crystal, space group, system, functional, cleavage energy Ecl [J m⁻²]
MoSSe, No. 8, "two-dimensional (2D) nanosheet, layer number N = 1", r2SCAN+D3(BJ), 0.43